CaBa₂C₆O₆N₆ in R3̄, rhombohedral
functional: r2SCAN meta-GGA
computed VBM–CBM gap: 5.08 eV

FeNi₂O₄ in Fd3̄m, cubic
functional: r2SCAN meta-GGA
computed VBM–CBM gap: 0.00 eV

CeLaN₂ in R3̄m, rhombohedral
functional: r2SCAN meta-GGA
computed VBM–CBM gap: 0.00 eV

Li4Ni3Sn3Sb2O16 in Cm
functional: HSE06, on the structure from r²SCAN+U, of the electrons alone, at long wavelengths
refractive index from the HSE06 hybrid functional: 1.926
HSE06-calculated refractive-index anisotropy Δn: 0.024

SrBiO3 in P21/c, temperature: 900, bands: hse06, doping: 19
functional: r²SCAN's bands fitted to HSE06's (with spin-orbit coupling)
band gap (+) or band overlap (−) of the band structure used, in HSE06 with SOC: 1.23 eV

ZnThAsN in P4/nmm, tetragonal, start: r²SCAN
functional: GW (G0W0 from r²SCAN)
computed VBM–CBM gap: 1.20 eV

RhTe₂ in Pa3̄, cubic, (110) face
functional: r2SCAN meta-GGA
WF: 4.82 eV

Tm2MgC in R-3m
functional: r2SCAN meta-GGA
remark: 4f moments left out; the magnetic order is undecided
site magnetic moment (max.): 0.06 μ_B
saturation magnetization: 0.08 T
magnitude of the spin polarization at the Fermi level: 0.00 %

GaFeBi₂O₆ in R3, rhombohedral, temperature: 300
functional: Boltzmann equation in PET-OMat, on a structure that the potential relaxed and DFT didn't
remark: without scattering by spins
orientationally averaged κph at T = 300 K from the BTE with MLIP force constants: 3.49 W/mK
maximum directional lattice thermal conductivity κ_lat at T = 300 K (BTE with MLIP force constants): 3.49 W/mK
Boltzmann-transport lattice thermal conductivity κl along the poorest-conducting direction at 300 K from a machine-learned force field: 3.48 W/mK
max-to-min anisotropy ratio of the phonon thermal conductivity at 300 K from BTE calculations with a machine-learned force field: 1.00
mean lattice contribution to the thermal conductivity at 300 K with all elements monoisotopic (Boltzmann equation, machine-learnt potential): 3.49 W/mK
300 K lattice thermal conductivity (LTC) along a from the Peierls–Boltzmann equation using a machine-learned potential: 3.49 W/mK

ZrYSb in I4/mmm, tetragonal, (001) face
functional: r2SCAN meta-GGA
WF: 2.41 eV

CuCdAuSiTe4 in I-4, (114) surface
functional: r²SCAN+rVV10
remark: may be polar
surface energy γ: 0.51 J/m2

Sn₅Co₂La₄ in C2/m, monoclinic
functional: r2SCAN meta-GGA
remark: the magnetic order is undecided
magnetic moment per atom: 0.26 μ_B/atom